{"compound": "ZB gallium arsenide", "system": "Be atom occupying a Ga lattice site adjacent to Li in an interstitial position, charge 0, C3v symmetry, local vibrational mode: the 2nd highest of 4, 2-fold degenerate", "method": "r²SCAN", "remark": "may depend on the cell's size and k-points", "Δω_harm (⁷Li → ⁶Li at the defect) [cm-1]": 2.8}
{"compound": "monoclinic zirconia", "space_group": "P2_1/c, #14", "system": "Nb atom occupying a Zr lattice site adjacent to H in an interstitial position, charge +1, C1 symmetry, local vibrational mode: the highest of 2, mainly a stretch of O-H", "method": "r²SCAN", "deuterium isotopic shift Δν in the harmonic approximation (D substituted for the defect H) [cm-1]": -948.6, "ν(H)/ν(D) (harmonic, H → D at the defect)": 1.375, "harmonic wavenumber shift Δν for ¹⁸O-for-¹⁶O substitution at one oxygen atom 0.98 Å from the defect's hydrogen [cm-1]": -11.0}
{"compound": "cubic yttrium oxide", "system": "N atom occupying an O lattice site adjacent to H in an interstitial position, charge 0, C1 symmetry, local vibrational mode: the highest of 3, mainly a stretch of N-H", "method": "r²SCAN", "deuterium isotopic shift Δν in the harmonic approximation (D substituted for the defect H) [cm-1]": -884.4, "ν(H)/ν(D) (harmonic, H → D at the defect)": 1.369, "harmonic wavenumber shift Δν for ¹⁵N-for-¹⁴N substitution at the defect's nitrogen atom [cm-1]": -7.1}
{"compound": "4H-SiC", "space_group": "P63mc", "system": "Ga on Si's site next to Mg on Si's site, 4H polytype, charge -1, Cs symmetry, local vibrational mode: the highest of 3, mostly of atoms other than the defect's Mg, in a phonon gap", "method": "r²SCAN", "remark": "its lab check passed, but had no case like this; the ground state's spin is unsure", "harmonic wavenumber shift Δν̃ of the ²⁶Mg-labelled defect relative to the ²⁴Mg defect [cm-1]": -1.4, "change in harmonic vibrational frequency when carbon-13 replaces one carbon-12 atom 2.05 Å from the defect's magnesium [cm-1]": -14.7}
{"compound": "sapphire (alumina)", "system": "C atom occupying an Al lattice site adjacent to the Al vacancy, charge +2, C1 but nearly C3 symmetry, local vibrational mode: the highest of 3", "method": "r²SCAN", "remark": "its lab check passed, but had no case like this; the ground state's spin is unsure; a nearby empty level may soften the modes too much", "harmonic isotope shift ν(¹³C) − ν(¹²C) for substitution of the defect C atom [cm-1]": -42.5, "harmonic wavenumber shift Δν for ¹⁸O-for-¹⁶O substitution at one oxygen atom 1.29 Å from the defect's carbon [cm-1]": -13.2}
{"compound": "wurtzite gallium nitride", "space_group": "P6_3mc, #186", "system": "Mg atom occupying a Ga lattice site adjacent to a Mn atom occupying a Ga lattice site, charge -1, Cs symmetry, local vibrational mode: the 2nd highest of 4, in a phonon gap", "method": "r²SCAN", "remark": "its lab check passed, but had no case like this", "harmonic wavenumber shift Δν̃ of the ²⁶Mg-labelled defect relative to the ²⁴Mg defect [cm-1]": -5.6}
{"compound": "diamond-cubic germanium", "system": "substitutional B adjacent to F in an interstitial position, at the measured lattice, charge 0, Cs symmetry, local vibrational mode: the 2nd highest of 4, an asymmetric Ge-B-Ge stretch", "method": "r²SCAN", "Δω_harm (¹¹B→¹⁰B at defect B) [cm-1]": 26.1}
{"compound": "zinc blende indium phosphide", "system": "B atom occupying an In lattice site adjacent to H in an interstitial position, charge +1, C3v symmetry, local vibrational mode: the 2nd highest of 10, 2-fold degenerate", "method": "r²SCAN", "Δω_harm (¹¹B→¹⁰B at defect B) [cm-1]": 25.7}
{"compound": "beta-gallium oxide", "system": "Ti atom occupying a Ga lattice site adjacent to H in an interstitial position, charge +1, at a 6-fold site of Ga, C1 symmetry, local vibrational mode: the highest of 2, mainly a stretch of O-H", "method": "r²SCAN", "remark": "rough, as the stretch pulls hard on its neighbours", "deuterium isotopic shift Δν in the harmonic approximation (D substituted for the defect H) [cm-1]": -919.8, "ν(H)/ν(D) (harmonic, H → D at the defect)": 1.374, "harmonic wavenumber shift Δν for ¹⁸O-for-¹⁶O substitution at one oxygen atom 0.98 Å from the defect's hydrogen [cm-1]": -11.0}
{"compound": "hexagonal lanthanum oxide", "system": "H in an interstitial position adjacent to an O self-interstitial, charge -1, at a 6-fold site of O, C2h symmetry, local vibrational mode: the highest of 5, a bend or wag of H across its bonds to O and O", "method": "r²SCAN", "remark": "the structure may be metastable in r2SCAN", "deuterium isotopic shift Δν in the harmonic approximation (D substituted for the defect H) [cm-1]": -359.6, "ν(H)/ν(D) (harmonic, H → D at the defect)": 1.389}
{"compound": "hafnium oxide (HfO2)", "space_group": "Pca2_1, #29", "system": "Sc atom occupying a Hf lattice site adjacent to H in an interstitial position, charge 0, C1 symmetry, local vibrational mode: the 2nd highest of 3, a bend or wag of H across its bond to O", "method": "r²SCAN", "harmonic wavenumber shift Δν for ¹⁸O-for-¹⁶O substitution at one oxygen atom 0.97 Å from the defect's hydrogen [cm-1]": -1.9}